With rev-vdW-DF2, we obtain for MoI<sub>2</sub>* → MoI* + I* on Mo(110) precovered with 10.7 N/nm² (1.12 nm² cell) (remark: this method missed its lab check on clean surfaces' barriers; the layer rearranges into a lower form than its reference; the surface itself rearranges; the layer has a lower arrangement that the search missed; the barrier may be too high, as the path starts above the reactants' lowest state; the layer rearranges into a higher form than its reference, and a lower one may exist) an E<sub>a</sub> of the reverse step, with the products adsorbed apart as the reference of 1.56 eV.
With optB88-vdW//rev-vdW-DF2, we obtain for the dissociation of adsorbed Si<sub>2</sub>H<sub>6</sub> to adsorbed SiH<sub>3</sub>SiH<sub>2</sub> and H on Ru(0001) with 1.9 preadsorbed acetylacetonate ligands per nm² (1.59 nm² cell, acac: acetylacetonate) (remark: the same calculation in rev-vdW-DF2 missed its lab check on clean surfaces' barriers; an adsorbate has partly split; an adsorbed state may be short-lived) an E<sub>a</sub> of the reverse step, with the products adsorbed apart as the reference of 0.12 eV.
Calculations on the reaction OH* → H* + O* on Co/Si-terminated CoSi(100) precovered with 15.4 Si per nm² (1.17 nm² cell) with optB88-vdW//rev-vdW-DF2 (remark: the same calculation in rev-vdW-DF2 missed its lab check on clean surfaces' barriers; the surface itself rearranges; the layer rearranges into a higher form than its reference, and a lower one may exist; the barrier may be too high, as the path starts above the reactants' lowest state) yield an E<sub>a</sub> of the reverse step, with the products adsorbed apart as the reference of 1.86 eV.
With rev-vdW-DF2, we obtain for the reaction CoCp(CO)2* → Co(cyclo[CCHCHCHCH])(CO)2* + H* on Si-terminated CoSi2(111) precovered with 1.3 Co(Cp) per nm² (1.49 nm² cell) (remark: this method missed its lab check on clean surfaces' barriers) an E<sub>a</sub> of the reverse step, with the products adsorbed apart as the reference of 0.83 eV and an energy of the activated complex relative to the reactant in the gas phase of -0.47 eV.
With r2SCAN+rVV10//rev-vdW-DF2, we obtain for Cl transfer from adsorbed SiH<sub>2</sub>Cl<sub>2</sub> to the surface, leaving adsorbed SiH<sub>2</sub>Cl, on Si-terminated C54-TiSi<sub>2</sub>(111) already bearing 3.7 N(CH<sub>3</sub>)<sub>2</sub> per square nanometer (1.36 nm² cell) (remark: the same calculation in rev-vdW-DF2 missed its lab check on clean surfaces' barriers; the layer rearranges into a higher form than its reference, and a lower one may exist) an E<sub>a</sub> of the reverse step, with the products adsorbed apart as the reference of 1.05 eV and an energy of the activated complex relative to the reactant in the gas phase of 0.75 eV.
Calculations on the elementary reaction SiH<sub>3</sub>Cl* → SiH<sub>3</sub>* + Cl* on Si-terminated MoSi<sub>2</sub>(112) (tetragonal phase) at a preadsorbed Si coverage of 16.9 nm⁻² (1.24 nm² cell) with RPBE//rev-vdW-DF2 (remark: the surface itself rearranges; the layer rearranges into a lower form than its reference; the layer has a lower arrangement that the search missed; counts from the reactant's rearranged layer) yield an E<sub>a</sub> of the reverse step, with the products adsorbed apart as the reference of 2.30 eV.
Calculations on the reaction H2* → 2 H* on Ir(111) precovered with 9.7 O per nm² (1.03 nm² cell) with rev-vdW-DF2 (remark: this method missed its lab check on clean surfaces' barriers; the layer rearranges into a higher form than its reference, and a lower one may exist; the barrier may be too high, as the path starts above the reactants' lowest state; a stray imaginary mode, so a lower structure may lie near; the search may have missed a lower arrangement of the layer; DFT didn't follow the whole path) yield an E<sub>a</sub> of the reverse step, with the products adsorbed apart as the reference of 0.45 eV.
With r2SCAN+rVV10//rev-vdW-DF2, we obtain for the elementary step RuCl(CO)* → RuCl* + CO* over the Al termination of RuAl(100) in the presence of preadsorbed iodine (5.6 atoms/nm²) (1.07 nm² cell) (remark: the same calculation in rev-vdW-DF2 missed its lab check on clean surfaces' barriers; the surface itself rearranges; the barrier may be too high, as the path starts above the reactants' lowest state; the saddle has no imaginary mode on a rigid slab) an E<sub>a</sub> of the reverse step, with the products adsorbed apart as the reference of 0.88 eV.
Calculations on HCl(ads) → Cl(ads) + H(ads) on Rh(111) with 4.0 Cl atoms per nm² preadsorbed (1.01 nm² cell) with rev-vdW-DF2 (remark: this method missed its lab check on clean surfaces' barriers; the saddle is mainly another motion than the bond's breaking) yield an E<sub>a</sub> of the reverse step, with the products adsorbed apart as the reference of 1.02 eV.
Calculations on the reaction Al(Me-amd)* → Al* + Me-amd* on Al-terminated θ-CuAl2(001) precovered with 8.2 N per nm² (1.46 nm² cell, Me-amd: N,N'-dimethylacetamidinate) with rev-vdW-DF2 (remark: this method missed its lab check on clean surfaces' barriers; the surface itself rearranges; the layer rearranges into a higher form than its reference, and a lower one may exist; an adsorbed atom has sunk below the surface; the saddle has no imaginary mode on a rigid slab; the search may have missed a lower arrangement of the layer; may include a further rebuilding of the surface; the barrier may be too low, as DFT didn't follow the whole path; DFT didn't follow the whole path) yield an E<sub>a</sub> of the reverse step, with the products adsorbed apart as the reference of 1.43 eV.
Calculations on C<sub>2</sub>H<sub>4</sub>* → CH<sub>2</sub>CH* + H* on N-precovered Al/Sc-terminated Al<sub>3</sub>Sc(111) (13.8 N/nm²) (1.16 nm² cell) with r2SCAN+rVV10//rev-vdW-DF2 (remark: the same calculation in rev-vdW-DF2 missed its lab check on clean surfaces' barriers; the surface itself rearranges; the layer rearranges into a higher form than its reference, and a lower one may exist; the layer rearranges into a lower form than its reference; the layer has a lower arrangement that the search missed; the barrier may be too high, as the path starts above the reactants' lowest state; counts from the reactant's rearranged layer; the top may be too high, as its layer is in a higher form than the reactant's; the layer is metastable) yield an E<sub>a</sub> of the reverse step, with the products adsorbed apart as the reference of 2.06 eV.